Simulation summary

Crystal	System	Functional	Remark	Result
OH-terminated amorphous SiO2 (4.1 OH nm⁻²)	Zr atom (in C11H24N3Zr; bonded to 3 N and 5 C, and to O of the surface) of reacted ZrCp(NMe2)3 (turned into C11H24N3Zr (with H from the slab, on O)), θ = 0.69 nm⁻²	r2SCAN+rVV10	one small patch, and a learned potential made the glass; the surface is metastable, as it has a lower form; other products may be lower	smallest bond length d(Zr–N) 2.04 Å; longest Zr-N bond distance 2.58 Å; smallest bond length d(Zr–C) 2.53 Å; longest Zr-C bond distance 2.60 Å; Zr–O bond length to the surface 2.15 Å; z coordinate relative to the highest non-hydrogen atom of the slab without adsorbate 1.9 Å
bare Rh(111)	Zr atom (bonded to 3 N and 5 C) of intact adsorbed ZrCp(NMe2)3, coverage 1.01 per nm²	r2SCAN+rVV10	-	smallest bond length d(Zr–N) 2.19 Å; longest Zr-N bond distance 2.20 Å; smallest bond length d(Zr–C) 2.64 Å; longest Zr-C bond distance 2.67 Å; z coordinate relative to the highest non-hydrogen atom of the slab without adsorbate 2.7 Å
gaseous tetrakis(ethylmethylamido)zirconium (Zr(NEtMe)4)	Zr atom (bonded to 4 N), isolated molecular species	r2SCAN+rVV10	-	smallest bond length d(Zr–N) 2.05 Å; longest Zr-N bond distance 2.07 Å
(0001) face of beta-Si3N4 bearing 6.0 NH2 and 6.0 NH species per square nanometre	Zr atom (in C4H14N3Zr; bonded to 3 N, and to 2 N of the surface) of the adsorbed product of the step N-Zr(NMe2)3* + NH3 → N-Zr(NH2)(NMe2)2* + HNMe2 (earlier: Zr(NMe2)4 binds at N-H and loses NMe2 as HNMe2), θ = 0.67 nm⁻²	r2SCAN+rVV10	the product may have lower forms	smallest bond length d(Zr–N) 2.06 Å; longest Zr-N bond distance 2.14 Å; min. Zr-N bond length (to surface) 2.16 Å; d_max(Zr–N_surf) 2.59 Å; z coordinate relative to the highest non-hydrogen atom of the slab without adsorbate 1.5 Å